First-principles data

Formula, Symmetry, System, Functional, Result
Li2AgSbS4, I-42m, -, DFT (PBEsol), CBM effective mass 0.26 m₀
InGaAsSb, Pmm2, -, DFT (PBEsol), lowest optical phonon frequency at Γ (imaginary shown as negative) 31.59 1/cm
CaPd2Sn, R-3m, -, r2SCAN+rVV10, heat of formation -0.73 eV per atom
BaSrAg4Ge2Si2, Amm2, +1.5% biaxial strain in the (001) plane, r2SCAN meta-GGA, lattice parameter a 6.469 angstrom; unit-cell parameter b 6.483 angstrom; c 10.49 angstrom; theoretical density 6.477 g/cm³; average distance from each atom to its closest neighbor 2.703 angstrom; minimum first-shell distance around Ba 3.431 angstrom